Computed values

HSE06@PBE gives ferroelectric orthorhombic HfO$_{2}$ (-2.4% uniaxial strain along [010], other dimensions held) a theoretical band gap of 6.39 eV. In experiments on unstrained HfO2 (phase not stated), the band gap is 5.55 eV.